DFT results

formula & case & functional & remark & result \\
\hline
sapphire (aluminum oxide) & F_O-C_Al complex, charge 0, atom: C with 3 O at 1.49 to 1.52 Å and 1 Al at 2.11 Å, part of the defect & r²SCAN ΔSCF & such values missed their lab check & initial-state component of the C 1s XPS chemical shift, referenced to carbon substituting for aluminum in the +1 charge state -4.29 eV \\
pristine Al(111) & C atom (bonded to 2 H, O and C) of intact adsorbed EtOH, coverage 0.91 per nm² & r²SCAN ΔSCF on r²SCAN+rVV10 geometries & not checked against measurements & initial-state part of the C 1s shift (relative to C bonded to 2 H, O and C in gaseous EtOH, after adding the adsorbate-free surface's work function) 1.63 eV \\
HfO2 (amorphous, 6.7 surface OH per nm²) & C atom (bonded to H and 2 N; C-N 1.33 to 1.34 Å) of intact adsorbed 1,2,4-triazole, coverage 0.84 per nm² & r²SCAN ΔSCF on r²SCAN+rVV10 geometries & not checked against measurements; one small patch, and a learned potential made the glass & initial-state part of the C 1s shift (relative to C bonded to H and 2 N in gaseous triazole, 1.32 and 1.34 Å from its heavy neighbours) 0.45 eV \\
β-Si3N4(0001) with 6.0 NH2 and 6.0 NH per nm² & C atom (in a molecule with no bond to the surface; bonded to 2 O and C) of intact adsorbed acetic acid, coverage 0.67 per nm² & r²SCAN ΔSCF on r²SCAN+rVV10 geometries & not checked against measurements & initial-state C 1s CLS vs. C with 2 O and one C as nearest neighbors in AcOH vapor -1.04 eV \\
bare Si(100) slab with p(2×2) dimer buckling & C atom (bonded to O and Co; one of 2 alike) of intact adsorbed CoCp(CO)2, coverage 0.85 per nm² & r²SCAN ΔSCF on r²SCAN+rVV10 geometries & not checked against measurements; partly dissociated, with a bond stretched by over 18% & initial-state part of the C 1s shift (relative to C bonded to O and Co in gaseous CoCp(CO)2) 1.26 eV \\
H-terminated Si0.5Ge0.5(100)-(2×1) (one H per dimer atom) & C atom (in CO; bonded to O, and to Si and Ge of the surface) of reacted CO (inserted into a surface Ge-Si bond), coverage 0.82 per nm² & r²SCAN ΔSCF on r²SCAN+rVV10 geometries & not checked against measurements; one random arrangement of the alloy; other products may be lower & C 1s BE shift, initial-state part (reference: C bonded to O in gas-phase CO) -0.38 eV \\
Ir(111), with a quarter layer of O in fcc hollows (2×2) & C atom (in C6H15O3Si; bonded to 3 H and C; 5.3 Å above the adsorbate-free surface's top heavy atom; one of 2 alike) of reacted Si(OEt)4 (split into C6H15O3Si (on Ir and O) and C2H5O (on Ir)), coverage 0.98 per nm² & r²SCAN ΔSCF on r²SCAN+rVV10 geometries & not checked against measurements; other products may be lower & initial-state part of the C 1s shift (relative to C bonded to 3 H and C in gaseous Si(OEt)4, after adding the adsorbate-free surface's work function) 1.28 eV \\
4H-SiC/SiO2 heterostructure formed on the polar faces & C atom (bonded to 4 Si at 1.79 to 1.86 Å; 2.7 Å from the defect's centre; 1.6 Å into the 4H-SiC from the interface at the Si face (0001) of 4H-SiC) at interstitial H (charge 0; spin moment 1 μB; 0.6 Å into the amorphous SiO2 from the interface at the Si face (0001) of 4H-SiC) in a stack & PBEsol ΔSCF on HSE06 geometries & atoms' shifts narrowly missed their lab check; one small model of the interface & carbon 1s chemical shift excluding final-state screening, referred to the average photoemission line inside the defect-free SiC (4H polytype) -0.77 eV; final-state (FS) part of the carbon 1s photoemission line shift from the interior average of the 4H-SiC in the absence of the defect 0.12 eV \\
Ru(0001) slab with an ordered (2×2) overlayer of O adatoms in threefold hcp positions (¼ monolayer) & C atom (bonded to 3 H and C; 4.5 Å above the adsorbate-free surface's top heavy atom) of intact adsorbed acetylacetone (enol), coverage 0.99 per nm² & r²SCAN ΔSCF on r²SCAN+rVV10 geometries & not checked against measurements & initial-state part of the C 1s shift (relative to C bonded to 3 H and C in gaseous Hacac, 1.49 Å from its heavy neighbour, after adding the adsorbate-free surface's work function) 1.37 eV \\
clean NiSi(010) (Pnma setting, b the shortest axis) & C atom (bonded to 3 H and C) of intact adsorbed EtSH, coverage 0.89 per nm² & r²SCAN ΔSCF on r²SCAN+rVV10 geometries & not checked against measurements; the thin slab distorts; the surface is metastable, as it has a lower form; at best metastable, as a reacted form is lower & initial-state part of the C 1s shift (relative to C bonded to 3 H and C in gaseous EtSH, after adding the adsorbate-free surface's work function) 0.84 eV \\
hydroxylated monoclinic ZrO2(-111), with 4.5 bridging OH per nm² & C atom (in C2F3O2; bonded to 3 F and C) of reacted CF3COOH (split into C2F3O2 (on Zr) and H (on O)), coverage 0.75 per nm² & r²SCAN ΔSCF on r²SCAN+rVV10 geometries & not checked against measurements; other products may be lower & initial-state C 1s CLS vs. C with 3 F and one C as nearest neighbors in CF3COOH vapor -0.18 eV \\
TiN(111), with a full layer of O in the places of the next N, and H on one O in three & C atom (in C6H19N2Si, which has no bond to the surface; bonded to 3 H and Si; C-Si 1.87 Å) of reacted SiMe2(NMe2)2 (turned into C6H19N2Si (with H from the slab, with no bond to the surface)), coverage 1.08 per nm² & r²SCAN ΔSCF on r²SCAN+rVV10 geometries & not checked against measurements; an idealized termination; other products may be lower & initial-state part of the C 1s shift (relative to C bonded to 3 H and Si in gaseous SiMe2(NMe2)2, after adding the adsorbate-free surface's work function) 1.92 eV \\